Simulation summary

When SrCa₂Zn₃ (space group P4/mmm, No. 123) is calculated with DFT (r2SCAN), the size of the Ca NMR quadrupolar coupling C_Q is 0.587 MHz and the highest zero-field quadrupole resonance frequency of the Ca nuclei is 0.126 MHz.
We ran r2SCAN+rVV10 on Ca₂ZnSb₂ (space group Pnma, No. 62) and found that its energy above the convex hull is 0.0 meV per atom, its cohesive energy per atom is 3.30 eV atom⁻¹, its mass density is 4.67 g/cm3 and its DFT+SOC formation energy is -0.955 eV atom⁻¹.
When Hf2Ru3Ga2 (space group C2/m) is calculated with DFT (r2SCAN), the average interband ε₂ between 800 and 2500 nm is 21.
When Li₂CdMnF₆ (space group R3, No. 146) is calculated with hybrid DFT (HSE06), the size of the largest magnetic moment inside any manganese atomic sphere is 4.25 μB.
We ran DFT (r2SCAN) on Mn₂RhPt₉ (space group P4/mmm, No. 123) and found that its bulk elastic modulus is 237 GPa.
We ran DFT (r2SCAN) on NaBi₂SbO₆ (space group R3, No. 146) and found that its calculated E_g^dir (with SOC) is 3.07 eV.
We ran r2SCAN+U on V₄O₃F₉ (space group P1, No. 1) and found that its ⟨q_Bader⟩(V) is 2.26 e, its ⟨q_Bader⟩(O) is -0.88 e and its ⟨q_Bader⟩(F) is -0.71 e.
We ran DFT (r2SCAN) on Sr2DyCu2GaO7 (space group Ima2) (remark: 4f levels left out) and found that its energy above the convex hull is 0.0 meV per atom, its mass density is 6.41 g/cm3 and its M_tot (excl. 4f) is 0.00 μB per formula unit.